Simulation summary

Sn2Si7C [R3m] by r²SCAN => electronic DOS in a window of about ±0.4 eV centered on the Fermi energy 0.105 states/eV per atom
Sr2CaAg2Al7 [C2/m], neutral Sr interstitial, 36-atom cell by v2-sregTM => electronic DOS in a window of about ±0.4 eV centered on the Fermi energy 0.391 states/eV per atom
Ni₃CuAl₂ [#123], Ni_Cu[0], supercell size: 24 atoms by LDA (remark: doubtful: the average over energy may be far from the value at the Fermi level itself, and can even change the other way) => electronic DOS in a window of about ±0.4 eV centered on the Fermi energy 0.572 states/eV per atom
IrRh2Al3 [P4/mmm], (110) surface, 8.4 Å film by PET-MAD-S 1.6 (machine-learned potential) => γ_surf 2.13 J/m²
In2Ga2STe3 [R3m], neutral Te vacancy (next to 6 In), 32-atom cell, from the pure elements by HSE06 (remark: doubtful: it includes the strain energy of another functional's geometry) => energy of formation 1.54 eV
InGa₃Al₃Sb₇ [#1] by HSE06 => calculated largest energy gap near the Fermi level 1.213 eV, calculated electronic gap between occupied and empty levels 1.213 eV
ScMoO₄F(110) surface [#12], 10.5-Å-thick slab by HISS (remark: doubtful: it includes the strain energy of another functional's geometry) => γ_surf 0.57 J/m²
Pt₂Ni₃Al₅(110) surface [#10], 8.2-Å-thick slab by HSE06 => electronic DOS in a window of about ±0.2 eV centered on the Fermi energy 0.362 states/eV per atom
Hf₂Ti₃Rh [#166], Hf_Ti[0], 24-site supercell, all Δμ = 0 relative to the elemental phases by HSE06 (remark: doubtful: it includes the strain energy of another functional's geometry) => energy of formation 0.36 eV
CoCu8 [I4/mmm], (001) surface, 3.6 Å film by HSE12s (remark: doubtful) => electronic DOS in a window of about ±0.2 eV centered on the Fermi energy 0.304 states/eV per atom
TiPtS₄ [#164], Ti_Pt[0], 36-site supercell, all Δμ = 0 relative to the elemental phases by rVV10 => energy of formation -2.44 eV
NbNiAs [Pnma], (100) surface, 6.2 Å film by PBEsol+DMFT => long-time d-shell moment in the paramagnet (maximum over sites) 0.223 Bohr magnetons, instantaneous d-shell moment (maximum over sites) 1.785 Bohr magnetons, quasiparticle mass enhancement 1/Z 1.224